We ran DFT (r2SCAN) on Zr3TiSe4 [Fdd2] (remark: doubtful: the cells may differ in a second way, such as a distortion that only some of them made, so their differences needn't come from the stated change) and found that its ΔE_mix vs. Pnma TiSe and Pnma ZrSe is 32.33 meV/atom.
We ran MACE-MPA-0 (machine-learned potential) on an atomically thin sheet of ZrSn2Se6 [#148] (1-layer slab) (remark: doubtful: it includes the strain energy of another functional's geometry) and found that its E_form is -0.6 eV atom⁻¹.
When Ga substituting for Hg in Cu2HgSnS2Te2 [Fmm2] (1 in 4) is calculated with AM05, the density of states within about 0.4 eV of the Fermi energy is 0.192 states/eV per atom.
When GdNbO4 [#88] is calculated with DFT (r2SCAN), the largest atomic spin magnetic moment is 6.939 μ_B.
When a sheet of MnGeSe4 [P2/m] (2 layers) is calculated with TASK, the total magnetic moment per atom is 0.5 μ_B/atom.
We ran HSE06+D3(BJ) on Mg substituting for Ta in 2H-TaS2 [P63/mmc] (1 in 8) and found that its substitutional energy is 2.3 eV.
When ordered Zr2AuZn0.5Hg0.5 [#65] is calculated with DFT-PBEsol, the average volume per atom is 19 Å³/atom.
We ran DFT (r2SCAN) on Nb4MoGe3 (101) [#140] (film thickness 9.0 Å) and found that its mean nearest-neighbor separation is 2.621 Å, its vertical distance between the film's topmost and bottommost nuclei is 7.559 Å and its minimum atomic pair distance r_min is 2.499 Å.